formula & case & functional & remark & IIR per cell (E ⊥ surface) [km/mol] \\
\hline
a-SiO2 surface at a coverage of 4.1 OH/nm² & band of the Si-O stretch of OH bonded to Si (mixed with the bend of OH bonded to Si; motion of the slab's own bonds; the higher in wavenumber of 2 such; one mode per cell) at the reacting site before the step O-H* + SiMe3(NEt2) → O-SiMe2(NEt2)* + CH4, 1.5 nm² cell & DFT-PBEsol & not checked against measurements; one small patch, and a learned potential made the glass & 0.0 \\